Sr₂GeO₄ (strontium orthogermanate) (space group Pna2₁), magnesium interstitial | r²SCAN, against HSE06's band edges | distance of the deepest charge transition level from the closer band edge: 1.49 eV
NdSI (neodymium sulfoiodide) (space group R3̄m), hydrogen interstitial | r²SCAN+rVV10, against HSE06's band edges (remark: 4f levels left out) | distance of the deepest charge transition level from the closer band edge: 1.63 eV | donor ionisation energy (EC − ED): 1.63 eV | acceptor ionization energy ΔEA from the valence band edge: 1.65 eV | ΔE_form(H_i, q = +1) at the VBM: 0.11 eV
Cd₄Te₃Se (space group P4̄3m), substitutional nitrogen impurity at the tellurium site | a hydrogen-like model (on r²SCAN+rVV10's band mass) (remark: a hydrogen-like estimate) | distance of the deepest charge transition level from the closer band edge: 0.08 eV | EA − EV for N: 0.08 eV
DyAsO4 (space group I41/amd), Ge on As's site | r²SCAN, against HSE06's band edges (remark: 4f levels left out) | distance of the deepest charge transition level from the closer band edge: 1.74 eV | acceptor transition level of the dopant relative to the valence-band maximum: 1.74 eV